Simulation summary

Calculations on AgSr<sub>6</sub>Ba<sub>2</sub> (Fm-3m, cubic) with r²SCAN yield an enthalpy of formation of -0.1 eV/atom. Calculations on AlGaZnNb (I-4m2, tetragonal) with r²SCAN yield an enthalpy of formation of -0.3 eV/atom. Calculations on Pd<sub>15</sub>Mg<sub>4</sub>Y (P4/mmm, tetragonal) with r²SCAN yield an enthalpy of formation of -0.5 eV/atom. With r²SCAN, we obtain for PuTl<sub>2</sub>Li<sub>2</sub>S<sub>4</sub> (C2/m, monoclinic) an enthalpy of formation of -1.3 eV/atom.